cubic AlIn$_3$P$_4$ (space group P$\bar{4}$3m, no. 215)
functional: GGA-PBE
ΔH$_{mix}$ relative to InP (F$\bar{4}$3m) and AlP (F$\bar{4}$3m): 10.84 meV/atom

cubic Al$_3$InP$_4$ (space group P$\bar{4}$3m, no. 215)
functional: GGA-PBE
ΔH$_{mix}$ relative to InP (F$\bar{4}$3m) and AlP (F$\bar{4}$3m): 13.63 meV/atom